Simulation summary

According to MACE-MPA-0 (machine-learned potential), cubic Ba3 Ge1 O1 [Pm-3m] has an isotropic shear modulus μ (Hill approximation) of 21.99 GPa, a VRH-averaged elastic modulus E of 55.99 GPa, a stiffness matrix element C11 of 78.57 GPa, a stiffness matrix element C12 of 22.39 GPa, a stiffness matrix element C44 of 18.66 GPa and a VRH Poisson's ratio of 0.273.
According to LDA+SOC, cubic Ga1 S8 Ti4 [F-43m] has a density of electronic states g(E) within roughly 0.4 eV on either side of the Fermi level of 0.655 states/eV per atom.
At the DFT-r2SCAN level, CaHgGe [P63mc] shows an optical reflectivity at a wavelength of 589 nm of 59.51 %, a 589 nm refractive index of 5.451, an absorption index k at 589 nm of 3.498, a 193 nm refractive index of 0.992 and an absorption index k at 193 nm of 1.865.
According to DFT-PBEsol, BaAg2SbSi [I4mm] has a formation enthalpy of -0.41 eV atom⁻¹.
According to r²SCAN+D3(BJ), C20H20F6O4PS12 [P-1] (+1.5% uniaxial strain along [010], other dimensions held) has a density of electronic states g(E) within roughly 0.4 eV on either side of the Fermi level of 0.068 states/eV per atom.
According to TPSS, hexagonal Al1 C2 Mo3 [P63/mmc] (on the lattice of Mo3GaC2) has a density of electronic states g(E) within roughly 0.4 eV on either side of the Fermi level of 0.713 states/eV per atom.
At the evGW0@r²SCAN level, rhombohedral K1 La1 Se2 [R-3m] shows a theoretical VBM–CBM gap of 3.70 eV.
At the PBEsol+DMFT level, rhombohedral Li1 Pd1 Pt2 Sc4 [R-3m] (on the lattice of Sc4Pt2PdCu) shows a theoretical VBM–CBM gap of 0.00 eV.
According to rVV10, triclinic C6H7FO3 [P1] (at 4 GPa) has a theoretical VBM–CBM gap of 4.73 eV.
At the DFT-PBEsol level, rhombohedral Ba4 Hg1 Pb2 [R-3m] shows a stiffness matrix element C44 of 13.31 GPa, a VRH Poisson's ratio of 0.257, a vL (polycrystal) of 2.491 km/s, a transverse acoustic velocity vT in polycrystalline form of 1.425 km/s and a Debye temperature ΘD from the average sound velocity of 136.2 K.
At the DFT-HSE06 level, hexagonal Bi2 Fe1 Ta6 [P-62m] (remark: without LO-TO splitting) shows a highest phonon wavenumber at q = 0 (without LO–TO splitting) of 242 cm⁻¹.
At the DFT-PBEsol level, orthorhombic C1 Pb1 Ta3 [Cmcm] shows a lowest Γ-point phonon frequency excluding acoustic modes (imaginary reported as negative) of 71.72 cm⁻¹.
At the PET-OMat-S (machine-learned potential) level, trigonal C4 Si1 Ta2 V1 [P3m1] shows an isotropic shear modulus μ (Hill approximation) of 57.01 GPa, a VRH-averaged elastic modulus E of 155.6 GPa, a stiffness matrix element C11 of 295.0 GPa, a stiffness matrix element C12 of 125.7 GPa, a stiffness matrix element C13 of 155.0 GPa and a stiffness matrix element C33 of 265.2 GPa.
According to MS0, orthorhombic Al1 Ga4 In1 Sb6 [Pmm2] has an onset of the high-absorption region (α ≥ 10/μm) of 1.498 eV, an optical reflectivity at a wavelength of 589 nm of 43.61 %, a 589 nm refractive index of 4.335, an absorption index k at 589 nm of 1.513, a 193 nm refractive index of 0.751 and an absorption index k at 193 nm of 2.224.
At the PET-OMat-S+D3(BJ) (machine-learned potential) level, rhombohedral As2 S2 Se1 [R-3m] shows a stiffness matrix element C44 of 16.52 GPa and a VRH Poisson's ratio of 0.268.
According to DFT-HSE06, orthorhombic Cd1 Ge1 Mg2 O4 [Pmm2] (on the lattice of CdSnMg2O4) has a theoretical lowest direct band-gap energy E_dir of 2.182 eV and a median optical transition energy of 6.116 eV.
At the PET-MAD-S 1.6 (machine-learned potential) level, rhombohedral Ba3 O9 Y4 [R3] (-1.2% biaxial strain in the (0001) plane) (remark: doubtful) shows a volume per atom of 16.8 Å3/atom.
At the DFT (LDA) level, rhombohedral Hg3 Mg1 S2 Se2 [R-3m] shows a theoretical VBM–CBM gap of 0.00 eV.
At the SevenNet-0 (machine-learned potential) level, CsFeF6 [R-3m] shows a stiffness matrix element C44 of 0.96 GPa, a VRH Poisson's ratio of 0.384, a vL (polycrystal) of 1.925 km/s, a transverse acoustic velocity vT in polycrystalline form of 0.834 km/s and a Debye temperature ΘD from the average sound velocity of 106.8 K.
At the DFT-r2SCAN level, triclinic Cd1 Cu2 Ge1 S3 Se1 [P1] (P1 order with 50% unlike pairs) shows a formation enthalpy of -0.48 eV atom⁻¹.
At the DFT-HSE06 level, hexagonal Al3 Hf2 Ru1 [P63/mmc] shows a density of electronic states g(E) within roughly 0.4 eV on either side of the Fermi level of 0.540 states/eV per atom.
At the MACE-MPA-0 (machine-learned potential) level, orthorhombic Ga1 In3 N3 Sb1 [Amm2] shows a compression modulus of 78 GPa.
According to BEEF-vdW, tetragonal Co1 Cu2 Mn1 Te4 [P-42m] has a magnetization M of 0.00 μB/atom.
At the EV93 level, rhombohedral Be2 Hg1 Se5 Zn2 [R3m] shows an electron effective mass m* of 0.18 m_e.